1. TaIrSn (F-43m), (110) surface: r²SCAN+rVV10 WF 4.6 eV
2. monoclinic Ac4 Cu2 Te3(112) (C2/m): r2SCAN WF 2.9 eV
3. monoclinic Bi9 Pb8 Te9(11-1) (C2/m): r²SCAN+rVV10 WF 4.0 eV
4. hexagonal C4 Sn3 Ti6(0001) (P-6m2): r2SCAN WF 5.0 eV
5. C14 HfAl2(10-10): r2SCAN WF 3.9 eV
6. tetragonal Ge1 Os5 Ti4(130) (P4/m): r2SCAN WF 4.8 eV
7. Lu4Rh7Ge6 (Im-3m), (211) surface: r2SCAN WF 4.0 eV
8. monoclinic Ru2 Tm5(100) (C2/c): r2SCAN WF 2.6 eV
9. Mo4PdInN2 (P2/m), (001) surface: r2SCAN WF 4.5 eV
10. ZrSiTe (P4/nmm), (001) surface: r²SCAN+rVV10 WF 4.9 eV
11. tetragonal Lu4 Pd3(110) (I4/mmm): r2SCAN WF 3.4 eV
12. CsCl-type TiTc(211): r2SCAN WF 4.0 eV